Formula, System, Functional, Remark, Stable charge across the gap of amorphous InGaZn4O7 [e]
Ti_Zn near the a-Al2O3/a-InGaZn4O7 interface, "within non-crystalline InGaZn4O7, 2.3 Å from interface no. 1", r²SCAN, one site in one model; shallow levels aren't counted, 2
oxygen vacancy with incorporated hydrogen near the interface between amorphous HfO2 and the amorphous InGaZn4O7 beneath it, "within non-crystalline HfO2, 5.4 Å from interface no. 1", HISS, one site in one model; shallow levels aren't counted; the passivant doesn't stay bonded at the defect; the defect moves or rebonds away from this site, 3